First-principles data

With r2SCAN + one-dimensional multiphonon theory with HSE06 coupling, we obtain for the Ga$_\text{Si}$–C$_\text{i}$ complex in silicon (total spin moment of 0 μB in the +1 charge state and 1 μB in the 0 charge state, with a metastable structure in the +1 charge state) (remark: one charge would lose its carrier to a band; such values missed their lab check badly, and real capture can be far faster) a σ$_p$(T = 300 K) for direct multiphonon capture of a hole at a defect of charge 0 of 1.2e-20 cm².

With HSE06 on r2SCAN geometries, we obtain for an In atom (bonded to 5 O; 2.93 Å from the defect) at interstitial H (charge -1; as a hydroxyl; nearest metals In at 2.6 Å, In at 2.7 Å, In at 2.9 Å, In at 2.9 Å and Ga at 3.2 Å) in non-crystalline In–Ga–Zn oxide with [In]:[Ga]:[Zn] = 3:2:1 (remark: such values missed their lab check, which had only other elements; a learned potential made the glass; it may ionize in a larger cell; metals trap two of the electrons, and in HSE06 such forms are almost never as stable as charge +1; the sign means little, as η is near 1) a ¹¹⁵In quadrupolar coupling constant C_Q of -203 MHz.

With CCSD(T)//ωB97X-D3(BJ), we obtain for the gas-phase dissociative electron attachment e⁻ + SeO2Br → SeOBr⁻ + O (remark: not checked against measurements; a ground state's spin is unsure) a reaction threshold energy from thermochemistry at 0 K of 0.26 eV.

Calculations on the gas-phase dissociative ionization e⁻ + SiEt → Si + C2H5⁺ + 2 e⁻ with B2GP-PLYP-D3(BJ)//ωB97X-D3(BJ) (remark: not checked against measurements) yield a reaction threshold energy from thermochemistry at 0 K of 10.82 eV.

With harmonic transition-state theory on rev-vdW-DF2, we obtain for the N$_2$H$_4$ + Cl → NH$_2$NH + HCl reaction with all species adsorbed on Cu(111) (remark: this method missed its lab check on barriers; a lower minimum than the products' lies just after the saddle) a lg(k$_{rev}$/s⁻¹) at 300 °C, site-normalised, unit coverages of 11.8.

Calculations on rutile-phase TiO$_2$ containing 2 Al in place of Ti and 1 vacant O site per 16 formula units (lowest-energy config. found, (100) film strained to match RuO$_2$, s.g. P1, ideal rutile axes, monodomain, 0 K, const. strain) with r2SCAN+rVV10 with PBEsol's Born charges and ε∞ (remark: this method missed its lab check; the rutile cell can't hold a distortion that may lower it; the cell is polar, so this may be a frozen ferroelectric's response; undoped rutile TiO2 comes out much too soft) yield a secant permittivity along the film normal between ±1 MV/cm of 67.9, an out-of-plane induced polarization at 1 MV/cm (stiffer sense) of 5.83 μC/cm² and an energy density ∫E dP on charging to 1 MV/cm in the stiffer of the two out-of-plane directions of 2.88 J/cm³.

Calculations on S_int inside the layer in free-standing GaS monolayer with dielectric-dependent range-separated hybrid r2SCAN (remark: such values missed their lab check) yield a (−/0) acceptor level above the valence band of 3.89 eV, a (−/0) acceptor level below the conduction band of 0.41 eV and a vacuum-referenced (0/-1) charge transition level of -3.45 eV.

Calculations on an In atom (bonded to 5 O at 2.07 to 2.30 Å) in a-InGaZnO$_4$ obtained at a quenching rate of 270 K ps⁻¹ (undefected host, quenched structure no. 5) with r2SCAN with semicore states (remark: such values missed their lab check, which had only other elements; a learned potential made the glass) yield a ¹¹⁵In quadrupolar coupling constant C_Q of 209 MHz.

Calculations on the (10$\bar{1}$2)[1$\bar{2}$10] STGB in hcp Ru with LAK + Landauer transport (remark: the same calculation in r2SCAN missed its lab check) yield an area-normalized resistance of 0.550 fΩ m², an electron reflection coefficient R (mean) of 49.0 % and a Landauer conductance per unit cross-sectional area of 0.8918 ×10¹⁵ S/m².

Calculations on the gas-phase dissociative ionization e⁻ + BH2(NHMe) → BH(NHMe)⁺ + H + 2 e⁻ with B2GP-PLYP-D3(BJ)//ωB97X-D3(BJ) (remark: not checked against measurements) yield a reaction threshold energy from thermochemistry at 0 K of 11.03 eV.

With HSE06-D3(BJ)//r2SCAN+rVV10, we obtain for the etch step (*N)2ZrF2 + HF(g) + H2O(g) → (*N)ZrF3 + *NH + H2O(g) (HF breaking the Zr-N back bond, with H2O as the proton's relay; once the site has reacted with 1 HF; Zr in place of the reacting Si atom; the site also has a dative bond to *NH; the site also has a dative bond to *NH2) on β-Si3N4(0001) with 6.0 NH2 and 6.0 NH per nm² (1.50 nm² cell) (remark: not checked against measurements; other bonds change too) a rxn energy (sep. reactants → sep. products, best site found) of -1.27 eV.

With PBEsol, we obtain for vacancies created by randomly removing Pt atoms in platinum silicide (space group Pnma) (Pt-site fraction 12%, overall site fraction 6.0/100) (remark: the perfect host distorts too) a typical spacing from one platinum atom to the closest other platinum atom of 2.83 Å, a typical d$_{NN}$(Pt→Si) of 2.40 Å and a typical spacing from one silicon atom to the closest other silicon atom of 2.79 Å.